| Compound | Case | Functional | Co···Cl distance for the cleaved bond in the product [Å] | Mayer bond index for the cleaved Co-Cl bond in the product | Length of the newly formed Co–Si bond in the product [Å] | Product Mayer bond order for the newly created Co–Si bond | Length of the newly formed Si–Cl bond in the product [Å] | Product Mayer bond order for the newly created Si–Cl bond |
|---|---|---|---|---|---|---|---|---|
| gas-phase insertion Co(tmeda)Cl2 + SiF2 → Co(SiClF2)(tmeda)Cl | tmeda: tetramethylethylenediamine | ωB97X-D3(BJ) | 3.72 | 0.03 | 2.39 | 0.92 | 2.12 | 0.98 |